Computed values

With rev-vdW-DF2//r2SCAN+rVV10, we obtain for the reaction Si3H8 → SiH(SiH3)2* + H* (opening one of the surface's Si-Ge bonds) on Si0.5Ge0.5(100)-(2×1):H (1 H per dimer atom) (surface cell area 1.22 nm²) (remark: not checked against measurements; one random arrangement of the alloy) a reaction energy to the adsorbed products, relative to the separated reactants of -0.43 eV. Calculations on the reaction [C4H9S]* + Hf(NO3)4 → NO3* + [C4H9S]Hf(NO3)3 at a full inhibitor layer of butanethiol (bound by BuSH → C4H9S* + ½ H2; 6.1 per nm²), less one molecule per cell, on bare W(110) (1.48 nm² cell) with rev-vdW-DF2//r2SCAN+rVV10 (remark: not checked against measurements; other bonds change too; the reference layer relaxed to a lower form) yield an overall reaction energy, separated reactants to separated products of -4.82 eV. Calculations on the reaction Ru(EtCp)2 → C14H17Ru* + H* (by C-H scission; Ru(EtCp)2 = bis(ethylcyclopentadienyl)ruthenium) at a full inhibitor layer of bis(dimethylamino)dimethylsilane (bound by SiMe2(NMe2)2 + H* → SiC4H12N* + C2H7N; 2.0 per nm²), less one molecule per cell, on a-MoO3 surface (4.1 OH nm⁻²) representing the native oxide of molybdenum (surface cell area 1.46 nm²) with r2SCAN+rVV10 (remark: not checked against measurements; one patch of a glass that a learned potential made) yield a reaction energy to the adsorbed products, relative to the separated reactants of -0.70 eV. With rev-vdW-DF2//r2SCAN+rVV10, we obtain for the reaction HfCl4 → HfCl3* + Cl* at a full inhibitor layer of pivalic acid (bound by tBuCOOH + OH* → C5H9O2* + H2O; 3.3 per nm²), less one molecule per cell, on amorphous HfO2 with 6.7 OH per nm² (1.19 nm² cell) (remark: not checked against measurements; in the adsorbed product the ligand only bridges to the surface; one patch of a glass that a learned potential made) a reaction energy to the adsorbed products, relative to the separated reactants of -1.61 eV. With rev-vdW-DF2//r2SCAN+rVV10, we obtain for the reaction Cu(hfac)2 → C10HCuF12O4* + H* (by C-H scission; Cu(hfac)2 = bis(hexafluoroacetylacetonato)copper) at a full inhibitor layer of (dimethylamino)trimethylsilane (bound by SiMe3(NMe2) → SiC5H14N* + ½ H2; 1.9 per nm²) on clean Ru(0001) surface (surface cell area 1.57 nm²) (remark: not checked against measurements; the inhibitors move aside, over an unknown barrier) a reaction energy to the adsorbed products, relative to the separated reactants of -0.81 eV. With ωB97M-V//r2SCAN+rVV10, we obtain for the reaction O-[C4H12NSi]* + Mo(NMe2)4 → O-Mo(NMe2)3* + [C4H12NSi]NMe2 (Mo(NMe2)4 = tetrakis(dimethylamido)molybdenum) at a full inhibitor layer of bis(dimethylamino)dimethylsilane (bound by SiMe2(NMe2)2 + H* → SiC4H12N* + C2H7N; 2.1 per nm²) on a-SiO2 (4.1 OH/nm²) (surface cell area 1.45 nm²) (remark: not checked against measurements; its electronic state is in doubt; one patch of a glass that a learned potential made; the slab has a lower form) a reaction energy to the adsorbed products, relative to the separated reactants of 0.64 eV. Calculations on the reaction [C6H5O]* + Ru(tmm)(CO)3 → [C6H5O]Ru(tmm)(CO)2* + CO (Ru(tmm)(CO)3 = tricarbonyl(trimethylenemethane)ruthenium) at a full inhibitor layer of phenol (bound by phenol → C6H5O* + H*; 1.7 per nm²), less one molecule per cell, on a-Si3N4 with 4.3 NH2/nm² and 4.3 NH/nm² (surface cell area 1.16 nm²) with HSE06-D3(BJ)//r2SCAN+rVV10 (remark: not checked against measurements; its edge-sharing tetrahedra may be unusually reactive; one patch of a glass that a learned potential made; the slab has a lower form) yield a reaction energy to the adsorbed products, relative to the separated reactants of 0.88 eV and an overall reaction energy, separated reactants to separated products of 1.21 eV. Calculations on the reaction C3H9OSi* + H2O → C3H10OSi + OH* at a full inhibitor layer of (dimethylamino)trimethylsilane (bound by SiMe3(NMe2) + H* → SiC3H9* + C2H7N; 2.5 per nm²) on disordered RuO2 layer on Ru(0001), with 3.8 OH per nm² (a model of ruthenium's native oxide) (surface cell area 1.57 nm²) with optB88-vdW//r2SCAN+rVV10 (remark: r2SCAN+rVV10 missed its lab check on layers' densities and losses; its electronic state is in doubt; one patch of a glass that a learned potential made) yield an overall reaction energy, separated reactants to separated products of 0.78 eV. With rev-vdW-DF2//r2SCAN+rVV10, we obtain for the reaction MoO2Cl2 → MoO2Cl* + Cl* at a full inhibitor layer of benzoic acid (bound by PhCOOH → C7H5O2* + ½ H2; 2.0 per nm²), less one molecule per cell, on clean Mo(110) surface (surface cell area 1.54 nm²) (remark: not checked against measurements) a reaction energy to the adsorbed products, relative to the separated reactants of -5.11 eV. With r2SCAN+rVV10, we obtain for the reaction Cl* + Si3H8 → H* + SiH(SiH3)2Cl on Si(100) (2×1) reconstructed surface with every dimer atom capped by one Cl (surface cell area 1.18 nm²) (remark: not checked against measurements) a reaction energy to the adsorbed products, relative to the separated reactants of -0.37 eV, an overall reaction energy, separated reactants to separated products of 0.03 eV and a desorption energy of the gaseous by-product of 0.39 eV. With HSE06-D3(BJ)//r2SCAN+rVV10, we obtain for the reaction Ru(dmbd)(CO)3 → RuC9H10O3* (in which its C bonds to the surface's O; Ru(dmbd)(CO)3 = tricarbonyl(2,3-dimethylbutadiene)ruthenium) on bare amorphous Al2O3 substrate (surface cell area 1.11 nm²) (remark: not checked against measurements; one patch of a glass that a learned potential made) a reaction energy to the adsorbed products, relative to the separated reactants of -1.55 eV. With r2SCAN+rVV10, we obtain for the reaction [CH2O3S]H* + RuO4 → [CH2O3S]ORuO2(OH)* at a full inhibitor layer of methanesulfonic acid (bound by MeSO3H → CH3SO3* + ½ H2; 5.6 per nm²) on clean TiN(100) (surface cell area 1.78 nm²) (remark: not checked against measurements) a reaction energy to the adsorbed products, relative to the separated reactants of -0.96 eV. With ωB97M-V//r2SCAN+rVV10, we obtain for the reaction MoOF3* + H2 → MoHOF2* + HF on amorphous Ta2O5 with 4.7 OH nm⁻² after the reaction O-H* + MoOF4 → O-MoOF3* + HF (surface cell area 1.27 nm²) (remark: not checked against measurements; one patch of a glass that a learned potential made; the precursor's own reaction is doubtful; the slab has a lower form) a reaction energy to the adsorbed products, relative to the separated reactants of 1.13 eV, an overall reaction energy, separated reactants to separated products of 1.32 eV and a desorption energy of the gaseous by-product of 0.19 eV. With RPBE//r2SCAN+rVV10, we obtain for the reaction pyridine → C5H4N* + H* (by C-H scission, with the H going to the surface's N) on bare TaN(100), cubic phase, distorted (surface cell area 1.54 nm²) (remark: not checked against measurements; a structure isn't fully relaxed; its electronic state is in doubt; the ideal slab's distortion is peculiar to this cell) a reaction energy with the products still adsorbed and the surface annealed, referenced to the separated reactants of -0.21 eV. With r2SCAN+rVV10, we obtain for the reaction [C4H9S]* + HfCp(OMe)3 → OMe* + [C4H9S]Hf(C5H5)(OMe)2 (HfCp(OMe)3 = (cyclopentadienyl)trimethoxohafnium) at a full inhibitor layer of butanethiol (bound by BuSH → C4H9S* + ½ H2; 6.1 per nm²), less one molecule per cell, on clean Cu(111) surface (surface cell area 1.48 nm²) (remark: not checked against measurements) an overall reaction energy, separated reactants to separated products of 1.77 eV. With HSE06-D3(BJ)//r2SCAN+rVV10, we obtain for the reaction Ru(tmm)(CO)3 → C7H5O3Ru* + H* (by C-H scission, and then H2O leaves to the gas; Ru(tmm)(CO)3 = tricarbonyl(trimethylenemethane)ruthenium) at a full inhibitor layer of ethanol (bound by EtOH + OH* → C2H5O* + H2O; 5.7 per nm²), less one molecule per cell, on (0001) surface of wurtzite CoO bearing 5.7 bridging OH groups per square nanometre, representing cobalt native oxide (surface cell area 1.40 nm²) (remark: not checked against measurements; other bonds change too; the inhibitors move aside, over an unknown barrier) a reaction energy to the adsorbed products, relative to the separated reactants of 0.76 eV and an overall reaction energy, separated reactants to separated products of 2.10 eV. Calculations on the reaction [C4H9S]* + MoCl5 → Cl* + [C4H9S]MoCl4 at a full inhibitor layer of butanethiol (bound by BuSH → C4H9S* + H*; 3.6 per nm²) on bare CoSi2(111) slab with a Si-Co-Si top trilayer (surface cell area 1.10 nm²) with optB88-vdW//r2SCAN+rVV10 (remark: not checked against measurements; other bonds change too) yield a reaction energy to the adsorbed products, relative to the separated reactants of -0.99 eV and an overall reaction energy, separated reactants to separated products of 0.24 eV. With rev-vdW-DF2//r2SCAN+rVV10, we obtain for the reaction MoCl5 → MoCl5* (between the inhibitors) at a full inhibitor layer of ethanol (bound by EtOH → C2H5O* + ½ H2; 5.4 per nm²) on clean Co(0001) surface (surface cell area 1.47 nm²) (remark: not checked against measurements; the inhibitors move aside, over an unknown barrier) a reaction energy to the adsorbed products, relative to the separated reactants of -1.18 eV. Calculations on the reaction O-H* + Ru(PhEt)(Et-chd) → O-Ru(PhEt)(Et-chd·H)* (Ru(PhEt)(Et-chd) = (1-ethyl-1,4-cyclohexadiene)(ethylbenzene)ruthenium) on 4H-SiC(0001), with one OH on each top Si atom (0.98 nm² cell) with r2SCAN+rVV10 (remark: not checked against measurements; on the hexagonally stacked one of this polytype's two terraces) yield a reaction energy to the adsorbed products, relative to the separated reactants of 0.42 eV.